Computed values

aqueous conversion of [TaO(C7H4O3)(OH)2(H2O)]⁻ (distorted octahedral, singlet, ligand bound by 1 carboxyl O and 1 phenolic O) to [TaO(C7H4O3)(OH)2]⁻ (square pyramidal, singlet, ligand bound by 1 carboxyl O and 1 phenolic O), balanced by liquid water; ligand, in any protonation state: salicylate | ωB97M-V/SMD//B3LYP-D4 with no outer waters (remark: not checked against measurements) | standard-state Gibbs free energy change (25 °C): 8.4 kJ/mol
Ca_Ga centre near the interface of Al₂O₃-capped GaN(0001), 3.3 Å into the GaN from its (0001) gallium-face interface with Al₂O₃ (interface 1) | HSE06 (remark: one site in one model; a metastable level; involves a charge at which the stack's own anions bond to each other; this method missed its lab check) | trap energy ET − EV for the +1/0 transition, with respect to the GaN valence band: 0.80 eV
cubic Pt (Fm3̄m), substitutional Bi (Pt site) at the 1/2⟨110⟩ dislocation of 60° character, slip vector 1/2⟨110⟩ on (111), line sense along ⟨110⟩, one defect per 8.3 Å of dislocation length | PBEsol (remark: the same calculation in r2SCAN missed its lab check in other metals) | dislocation binding energy Eb (Eb > 0 means attraction): 1.11 eV
Si₃Ge:Se (P-4m2, [Se] = 7.5×10²⁰ cm⁻³, 2.08% of Si sites), ordered alloy, periodic neutral dopants, site beside 2 Si and 2 Ge, undoped r2SCAN lattice, site symmetry mm2, no SOC | TASK on r2SCAN geometries (remark: not checked against measurements; another form is close in energy, and other methods may prefer it; its carriers are neither clearly free nor bound) | EC at 0.33 of ΓZ minus E_CBM (undoped host): 0.254 eV
α-quartz SiO2 (P3221), Ge on Si's site next to interstitial H, in its lowest form at each charge | DD-r2SCAN (remark: not checked against measurements) | minimum principal component of the elastic dipole tensor, charge state -1, Fermi level at the valence band maximum (positive for expansion): 3.9 eV | middle principal elastic dipole moment at charge -1, Fermi level at VBM (sign convention: positive expands the crystal): 7.9 eV | largest principal value of the elastic dipole tensor in charge state -1 with the Fermi level at the VBM (positive for lattice expansion): 13.2 eV
N,F-codoped polar orthorhombic Hf₀.₅Zr₀.₅O₂ (Pca2_1) with N on 3.12% and F on 3.12% of the anion sites, zero stress, one Hf₁₆Zr₁₆O₆₀N₂F₂ SQS supercell, best unconstrained minimum-energy path found for switching 32 f.u. | LDA (remark: not checked against measurements) | energy barrier for polarization reversal: 57.7 meV per formula unit
diamond cubic Si (Fd-3m), Se on Si's site next to interstitial Ni, in its lowest form at each charge | HSE06 | (+/2+) level relative to the valence band maximum: 0.46 eV | rate of change with pressure of ET − EV for the (+2/+1) level: -5 meV/GPa | d(EC − ET)/dp, +2/+1 level: -13 meV/GPa
the aqueous cleavage of the Al-P bond of Al(OH)2(H2O)-PH2 (a cluster model of AlP) by OH⁻, 3 further explicit waters, etchant at 1 mol/L, hydrolysis | ωB97M-V/C-PCM//B3LYP-D4 (remark: this method missed its lab check; includes the metal's uptake of water; the metal may hold too few waters) | Gibbs energy change ΔG for forming the prereaction complex from the separated reactants at 25 °C: -88.3 kJ/mol | ΔG_rel of the first saddle point vs. separated reactants, Al-P bond breaking, 25 °C: -52.1 kJ/mol | Gibbs energy of the intermediate relative to the separated reactants, with the bond broken and no new group other than water on the metal, 25 °C: -78.8 kJ/mol | G(product complex) − G(separated reactants) at 25 °C: -156.6 kJ/mol
greenockite (CdS), interstitial Pt atom (Ptᵢ) | r2SCAN+rVV10 with HSE06 band edges (remark: a lower state may be missing; spin-orbit coupling matters here, and is left out; less sure for a partly filled d or f shell) | (+/2+) level relative to the valence band maximum: 0.51 eV | (+/2+) level's depth below the conduction band minimum: 1.72 eV | (0/+) level relative to the valence band maximum: 0.86 eV | (0/+) level's depth below the conduction band minimum: 1.36 eV
F-doped Σ3 (111)[11̄0] coherent twin grain boundary of fcc Ir, with 1.3 solute atoms per square nanometre | RPBE (remark: the same calculation in r2SCAN missed its lab check) | ΔE_seg of the lowest-energy segregation site vs. the most stable bulk Ir site (negative = favourable): -0.27 eV
Si impurity in a Σ3(110) twist boundary of BCC W, taking the place of tungsten atoms, 2.35 solute atoms per square nanometre | r2SCAN + Landauer transport (remark: this method missed its lab check on pure metals' clean boundaries; the functionals differ widely on the added resistance; may not be converged) | solute-induced increase in specific grain boundary resistance: 0.17 fΩ m² | specific resistance: 1.67 fΩ m² | ⟨R⟩, average electron reflection probability: 57.3 % | G/A (Landauer): 0.3427 ×10¹⁵ S/m²
β-Ga₂O₃ (C2/m), Rh dopant on a Ga site (Rh(Ga)), Ga site surrounded by 6 O atoms averaging 2.00 Å away, m_tot(q = +1) = 1 μB, m_tot(q = 0) = 0 μB | DD-r2SCAN + one-dimensional multiphonon theory with HSE06 coupling (remark: the host also self-traps holes; such values missed their lab check badly, and real capture can be far faster) | direct non-radiative multiphonon capture cross-section for holes at 300 K, defect initially in charge state 0: 5.8e-20 cm²
AlH2(N(CH3)2) adsorbed on Al-terminated D023-ZrAl3(110) | r2SCAN+rVV10//rev-vdW-DF2 (remark: the same calculation in rev-vdW-DF2 missed its lab check) | adsorption energy E_ads (negative = bound): -2.76 eV | formation energy relative to Al(s), CH₄(g), NH₃(g) and H₂(g): -0.02 eV
amorphous indium gallium zinc oxide with an atomic ratio of In:Ga:Zn = 2:3:1, O atom (bonded to 1 In and 2 Ga; 3.63 Å from the defect) at interstitial H (charge +1; as a hydroxyl; nearest metals Ga at 2.4 Å, Ga at 2.5 Å, Ga at 3.2 Å, Ga at 3.2 Å and In at 3.5 Å) | HSE06 on r2SCAN geometries (remark: such values missed their lab check; a learned potential made the glass; includes a lasting rearrangement of the glass) | C_Q(¹⁷O): 5.46 MHz
alpha-GaN, N-site vacancy next to a Cd dopant on a Ga site (V(N)–Cd(Ga)), charge +1, spin 1/2, about Cs symmetry, nucleus: Ga with 4 N at 1.93 to 1.98 Å, 5.45 Å from the atom with the most spin, mean of 2 alike | r2SCAN on HSE06 geometries (remark: this charge is never the stable one) | CQ(⁶⁹Ga): 10.4 MHz | Voronoi spin population of the atom: 0.004 electrons
NH₃ adsorbed on (101̄5)-oriented Ru precovered with ethylbenzene at 1.8 × 10¹⁴ molecules/cm², 1.69 nm² cell, PhEt: ethylbenzene | RPBE//rev-vdW-DF2 (remark: the same calculation in rev-vdW-DF2 missed its lab check on clean surfaces) | adsorption energy E_ads (negative = bound): -0.49 eV